When Sr2TiSnO6 in P4/mmm is calculated with PBEsol+U (remark: doubtful), the electron effective mass is 0.73 m0. When InAsO4 in Cmmm is calculated with GGA-PBEsol, the ΔEf is -1.4 eV/atom. As measured, InAsO4 (phase not stated) has a formation enthalpy of -233.8 kcal/mol (298 K). We ran PET-OMat-S (machine-learned potential) on vacancy-ordered double perovskite cesium chlorostannate ((001)-plane biaxial strain: +2.4%) and found that its E(ε) − E(0) is 1.515 meV atom⁻¹ and its ⟨σ∥⟩ (tension positive) is 0.286 GPa. When Zr3CN2 in C2/m is calculated with r²SCAN, the DOS within ~0.4 eV of EF is 0.263 states/eV per atom and the relative energy vs. the C2/m ordering with 50% heteroatomic pairs is -3.388 meV atom⁻¹. We ran GFN1-xTB (tight binding) on ZrTi3O8 in C222 and found that its V/N is 11 Å³ per atom. When MnAgP in P-62m is calculated with GGA-PBE (remark: not the ground state), the ΔEf is 0.2 eV/atom. When YAlN2 in P4/mmm is calculated with PET-OMat-S (machine-learned potential), the shear modulus (VRH average) is 134.8 GPa, the isotropic Young's modulus in the Voigt–Reuss–Hill (VRH) scheme is 322.1 GPa, the elastic stiffness constant C11 is 366.7 GPa, the elastic stiffness constant C12 is 58.49 GPa, the elastic stiffness constant C13 is 97.40 GPa and the elastic stiffness constant C33 is 341.3 GPa. When Mo2Ir in Fm-3m (on the lattice of Mo2Co) is calculated with WC, the DOS within ~0.2 eV of EF is 0.773 states/eV per atom and the Fermi velocity averaged over the Fermi surface is 4.730 10⁵ m/s. When a sheet of CuFeCl4 (in-plane strain: -0.5%, biaxial) is calculated with GGA-PBEsol, the DOS within ~0.2 eV of EF is 0.525 states/eV per atom, the spin polarization around the Fermi energy is -94.21 %, the highest spin magnetic moment among all atomic sites is 3.610 Bohr magnetons, the E(ε) − E(0) is 0.536 meV atom⁻¹ and the avg. in-plane σ2D (tension > 0) is -0.245 N/m. When InSi2TaO8 in I-4m2 is calculated with MACE-MPA-0 (machine-learned potential), the softest optical mode frequency at q = 0 (negative if unstable) is 132.6 cm^-1. We ran revPBE on a sheet of InSbSeTe2 (+6% biaxial strain in its plane) and found that its electron effective mass is 0.16 m0. We ran GGA-PBE on Li3NbS4 in P-43m and found that its ΔEf is -1.2 eV/atom.